Simulation summary

With ωB97M-V//PBE0-D3(BJ), we obtain for the gas-phase reaction GaH2(NiPr2) → GaH + HNiPr2 (remark: not checked against measurements) a one-step enthalpy of the transition state relative to the reactants at 298 K of 246.8 kJ/mol, a G_TS − G_reactants at 298 K and 1 bar, single step of 245 kJ/mol, a G_TS − G_reactants at 500 K and 1 bar, single step of 245 kJ/mol and a G_TS − G_reactants at 700 K and 1 bar, single step of 245 kJ/mol.
Calculations on the gas-phase dissociation InF3(py)⁺ (in loosely held pieces) → InF2(py)⁺ + F (py: pyridine) with ωB97M-V//ωB97X-D3(BJ) (remark: not checked against measurements) yield an E_diss at 0 K of 1.27 eV.
Calculations on one Br-for-Al substitution 2.3 Å deep in θ-CuAl2(001) with Al termination (Br displaced from the lattice site after relaxation) with RPBE on rescaled rev-vdW-DF2 geometries (remark: the same calculation in rev-vdW-DF2 missed its lab check on pure metals; metastable, as a structure with a displaced host atom lies over 1 eV lower) yield an E_f(Br_Al) vs. HBr(g) − 0.5 H2(g) and solid Al of 2.77 eV and a seg. energy (ref. like site at depth 4.7 Å, negative favors this site) of 0.32 eV.
Calculations on P on Al's site in zinc-blende AlAs (F-43m) (neutral) with HSE06 hybrid DFT (remark: from a small supercell, whose images affect the defect strongly; the force constants are rough) yield a longitudinal force constant Φ_L(P–As) for the 4 As atoms nearest to P of 3.0 eV/Å².
With rev-vdW-DF2//r²SCAN+rVV10, we obtain for tetrakis(dimethylamido)hafnium adsorbed on TiN(111) capped by 1 ML O in the next-layer N positions, with one in three O bearing H (lateral cell area: 0.93 nm²) (remark: not checked against measurements; a lower, reacted state exists) a ΔE_ads for the molecularly adsorbed state (negative = stable) of -0.55 eV.
With r2SCAN meta-GGA, we obtain for β-phase Ga2O3 (C2/m) at a doping level of 3.2×10²¹ cm⁻³ (Ti substituting for 8.33% of the Ga atoms) (uncharged dopants in a regular array, each next to 6 oxygen atoms, r2SCAN lattice as before doping, SOC ignored) (remark: not checked against measurements; dopant states pin the Fermi level, so the carrier count is an estimate) a CBM weight on Ti of 16 % and a CBM exchange splitting ΔE_ex (minority − majority) of 0.072 eV.
Calculations on Cl atom loss from gaseous V(CF3)Cl3 to form V(CF3)Cl2 with B2GP-PLYP-D3(BJ)//ωB97X-D3(BJ) (remark: not checked against measurements) yield a ΔE_diss(0 K) of 3.56 eV.
With r²SCAN+rVV10, we obtain for the band of the bend of OH bonded to two Hf (the 5th highest in wavenumber of 5 such; one mode per cell) on a-HfO2 surface at a coverage of 6.7 OH/nm² (lateral cell size 1.2 nm²) (remark: such values missed their lab check in r2SCAN+rVV10; one small patch, and a learned potential made the glass) a harmonic frequency of 661 cm-1 and a harmonic band position after H → D exchange of 510 cm-1.
Calculations on an O vacancy in amorphous In-Zn oxide (In:Zn = 5:1) (mean over O sites bonded to 2 In + 2 Zn) with r2SCAN meta-GGA (remark: a learned potential made the glass; not checked against measurements) yield an energy relative to the mean O site, charge state +2 of 0.11 eV.
With r²SCAN+rVV10, we obtain for a single Cu adatom on Si(111), with one CH3 on each top Si atom (without surface reaction) (remark: this method missed its lab check; an atom lies within the surface) an adatom binding energy E_b, free-atom reference (positive = bound) of 2.26 eV.
With LAK on r²SCAN geometries, we obtain for an O atom (bonded to 4 In; 3.57 Å from the defect) at an O vacancy (charge +2; the missing O was bonded to 4 In; nearest metals In at 2.3 Å, In at 2.3 Å, In at 2.5 Å, In at 3.0 Å and In at 3.2 Å) in a-In-Ga-O (cation ratio In:Ga = 3:1) (remark: such values missed their lab check; a learned potential made the glass; includes a lasting rearrangement of the glass) a C_Q(¹⁷O) of -2.67 MHz.
Calculations on the removal of one surface atom as Mo(g) on initially bare Mo(110), after adsorbing 3.6 S per nm² (0.84 nm² cell) with rev-vdW-DF2//r²SCAN+rVV10 (remark: not checked against measurements; an upper bound) yield an energy required for removal at the least strongly held site found, any ligands being taken from the surface of 7.93 eV.
With r²SCAN+rVV10, we obtain for one Mo atom on free-standing monolayer 1H-MoSe2 with a vacancy of one Mo and three of its Se neighbours (cut from the upper face) (remark: this method missed its lab check; a lower path may be missing) a saddle-point energy for passing through, measured from the free-atom limit of -5.33 eV, an energy relative to bulk Mo at the transition state for passing through of 0.66 eV and an energy relative to an adatom on the pristine sheet at the transition state for passing through of -4.36 eV.
With r²SCAN+rVV10, we obtain for one Zr atom on free-standing monolayer 1H-WS2 with one W vacancy (where it lands) an atoms-in-molecules (AIM) charge on Zr of 1.91 e, a Hirshfeld-partitioned spin magnetization on Zr of 0.00 μB, a net magnetic moment (spin) of 0 μB, a shortest Zr–S interatomic distance of 2.51 angstrom and a shortest Zr–W interatomic distance of 3.21 angstrom.
Calculations on the CH2C(CH2)O* + O* → CH2C(CH)O* + OH* step on the (111) surface of Cu with harmonic transition-state theory on rev-vdW-DF2 (remark: this method missed its lab check on barriers) yield a common logarithm of the rate constant of the forward reaction in s⁻¹ per site, at 200 °C and unit coverages of 1.4, a common logarithm of the rate constant of the forward reaction in s⁻¹ per site, at 300 °C and unit coverages of 3.4, a common logarithm of the rate constant of the forward reaction in s⁻¹ per site, at 400 °C and unit coverages of 4.8 and a log10 of the reverse rate constant in s⁻¹ at 300 °C, per site at unit coverages of 7.2.
With ωB97X-D3(BJ), we obtain for gaseous LaS (name: lanthanum monosulfide) a Hirshfeld atomic charge of La of 0.55 e, a Hirshfeld atomic charge of S of -0.55 e, a spin population (Hirshfeld) of the lanthanum atom of 0.99 and a spin population (Hirshfeld) of the sulfur atom of 0.01.
Calculations on an In atom (neighbours O at 2.12, 2.14, 2.22, 2.23, 2.24 and 2.29 Å; nearest metal Ga at 3.03 Å; 3.29 Å from the defect) at interstitial H (charge +1; as a hydroxyl; nearest metals Ga at 2.4 Å, In at 2.5 Å, Ga at 2.7 Å, Ga at 2.8 Å and In at 3.2 Å) in amorphous In-Ga-Zn oxide (In:Ga:Zn = 2:2:1) with r²SCAN ΔSCF (remark: not checked against measurements; a learned potential made the glass; without the cell's charged background, about 0.2 eV higher per unit of positive charge) yield an E_B(In 3d) − ⟨E_B(In 3d, defect-free film)⟩ of -0.18 eV.
Calculations on the gas-phase reaction Ta(CF3)Cl4 → Ta(CF3)Cl3 + Cl with ωB97M-V//PBE0-D3(BJ) yield a BDE_298 of 353.5 kJ/mol, a Gibbs free energy of reaction at 298 K and 1 bar of 309 kJ/mol, a Gibbs free energy of reaction at 500 K and 1 bar of 280 kJ/mol and a Gibbs free energy of reaction at 700 K and 1 bar of 251 kJ/mol.
With rev-vdW-DF2, we obtain for TiF* on Al-terminated Al3Ti(110) a net atoms-in-molecules (AIM) charge of the adsorbate of 0.50 e, a ΔΦ (after minus before adsorption) at one adsorbate per 1.4 nm² of 0.40 eV and a highest harmonic wavenumber of the adsorbate of 677 cm-1.
With r²SCAN+rVV10, we obtain for tetragonal (P42/nmc) Hf0.5Zr0.5O2 with Ce on 6.25% of the cation sites (clamped to the polar phase's (001) plane at -3% biaxial strain, in its own lowest orientation, one quasi-random Hf15Zr15Ce2O64 cell) (remark: this method missed its lab check) a relative energy with respect to the ferroelectric Pca2_1 film of 5.4 meV per formula unit.
With HISS, we obtain for interstitial hydrogen in amorphous indium gallium zinc oxide (In:Ga:Zn = 4:2:3) (simulation cell of 168 atoms, sample ID 6) (remark: a learned potential made the glass; not checked against measurements) an E_CBM − ε(+1/-1) for the lowest-energy site at each q (hydride only at q = -1) of -0.50 eV and an energy of the conduction band minimum relative to the (+1/-1) transition level, between each charge state's most favourable site of -0.36 eV.
Calculations on a free-standing (111) film of 3 cation layers cut from polar orthorhombic (Pca21) ZrO2 (polar axis c, in-plane lattice relaxed, with areas as cut, bare, faces named by its polarization as cut) with r²SCAN+rVV10 (remark: not checked against measurements; the film left that phase as it relaxed, and what it became depends on the search) yield an average cation Bader charge in cation layer 1 (counted from the positive polar surface) of 2.67 e, an average cation Bader charge in cation layer 2 (counted from the positive polar surface) of 2.68 e and an average cation Bader charge in cation layer 3 (counted from the positive polar surface) of 2.67 e.
With ωB97M-V without VV10//ωB97X-D3(BJ), we obtain for gaseous Pt(acac)2 (name: bis(acetylacetonato)platinum) (remark: not checked against measurements) a rotationally averaged electronic polarisability in the static limit of 27.2 Å^3.
Calculations on Cu incorporated on the Ta sublattice in anosovite-type Ta3N5 (8f site, 6-fold N coordination, ⟨d⟩ = 2.09 Å) with DD-RSH-CAM yield a shortest Cu–N bond length, q = +2 of 1.92 angstrom, a displacement of Cu from the lattice site in charge state +2 of 0.55 angstrom, a shortest Cu–N bond length, q = +1 of 1.89 angstrom, a displacement of Cu from the lattice site in charge state +1 of 0.52 angstrom, a shortest Cu–N bond length, q = -3 of 1.98 angstrom and a displacement of Cu from the lattice site in charge state -3 of 0.15 angstrom.